First-principles data

compound & space group & case & functional & remark & result \\
\hline
Zr$_{3}$HfO$_{8}$ & Amm2 & substitutional Nb on the Zr site (NbZr) (site 2 of 2), 1/6 substitution & r²SCAN & - & net spin magnetic moment per cell 1 Bohr magnetons; highest spin magnetic moment among all atomic sites 0.763 Bohr magnetons \\
Ruddlesden–Popper Ti$_{2}$Sr$_{3}$O$_{7}$ & - & substitutional N on the O site (NO) (site 3 of 3), doped with 7.14% nitrogen & LAK & - & net spin magnetic moment per cell 1 Bohr magnetons; highest spin magnetic moment among all atomic sites 0.560 Bohr magnetons \\
ZrHfO$_{4}$ & P2$_{1}$ & substitutional N on the O site (NO) (site 2 of 4), doped with 12.5% nitrogen & PW91 & - & net spin magnetic moment per cell 1 Bohr magnetons; highest spin magnetic moment among all atomic sites 0.673 Bohr magnetons \\
MnMg$_{14}$Ca & Amm2 & neutral interstitial C (C$_{\mathrm{i}}$), 32 atoms/cell & PBEsol & doubtful & net spin magnetic moment per cell 6.732 Bohr magnetons \\